| Formula | Symmetry | Case | Functional | Remark | Result |
|---|---|---|---|---|---|
| AgCu2Cl4 | P-42m | at 1 GPa | PBEsol+D3(BJ) | - | DOS within ~0.2 eV of E_F 1.046 states/eV per atom |
| NbMnGaC | P-6m2 | - | TM | - | DOS within ~0.2 eV of E_F 0.552 states/eV per atom; spin polarization near the Fermi level 3.62 %; maximum local spin moment 1.358 μB |
| SrPdAl | P-62m | - | r2SCAN | - | DOS within ~0.2 eV of E_F 0.524 states/eV per atom; shear modulus (VRH average) 18.99 GPa; VRH Young's modulus 51.69 GPa; stiffness matrix element C11 71.53 GPa; stiffness matrix element C12 54.91 GPa; stiffness matrix element C13 49.63 GPa |
| CoAu7Si2 | I4/mmm | - | r2SCAN | doubtful: two programs disagree under PBEsol | DOS within ~0.2 eV of E_F 0.888 states/eV per atom |